{"formula": "LiCaN", "sg": "Pnma", "xc": "optB86b-vdW", "D_calc [g/cm³]": 2.40, "E_compound − E_competing phases [meV per atom]": -39}
{"formula": "AgMgInTe₃", "sg": "Cm", "xc": "DFT (r2SCAN)", "D_calc [g/cm³]": 5.12, "E_compound − E_competing phases [meV per atom]": 18, "atomisation energy per atom [eV atom⁻¹]": 2.88}
{"formula": "CdBeSe₂", "sg": "I4̄2d", "xc": "r²SCAN+rVV10", "D_calc [g/cm³]": 5.28, "E_compound − E_competing phases [meV per atom]": 22, "atomisation energy per atom [eV atom⁻¹]": 3.46}
{"formula": "Hf₃AlO", "sg": "Cmcm", "xc": "DFT (r2SCAN)", "D_calc [g/cm³]": 11.71, "E_compound − E_competing phases [meV per atom]": 47, "atomisation energy per atom [eV atom⁻¹]": 6.47, "electronic DOS g(EF) [per eV per atom]": 0.48}
{"formula": "SnTe3", "sg": "P21/m", "xc": "r²SCAN+rVV10", "D_calc [g/cm³]": 6.21, "E_compound − E_competing phases [meV per atom]": 68, "atomisation energy per atom [eV atom⁻¹]": 2.82, "electronic DOS g(EF) [per eV per atom]": 0.12}
{"formula": "ThCo₂Ga₃", "sg": "P6/mmm", "xc": "DFT (r2SCAN)", "D_calc [g/cm³]": 9.67, "E_compound − E_competing phases [meV per atom]": 57, "atomisation energy per atom [eV atom⁻¹]": 4.36, "electronic DOS g(EF) [per eV per atom]": 0.58}
{"formula": "Nb₂Te₂S", "sg": "P2₁/m", "xc": "DFT (r2SCAN)", "D_calc [g/cm³]": 6.80, "E_compound − E_competing phases [meV per atom]": 37, "atomisation energy per atom [eV atom⁻¹]": 4.85, "electronic DOS g(EF) [per eV per atom]": 0.37}
{"formula": "Hf₃As₂", "sg": "Pnma", "xc": "DFT (r2SCAN)", "D_calc [g/cm³]": 11.75, "E_compound − E_competing phases [meV per atom]": -13, "atomisation energy per atom [eV atom⁻¹]": 5.99, "electronic DOS g(EF) [per eV per atom]": 0.40}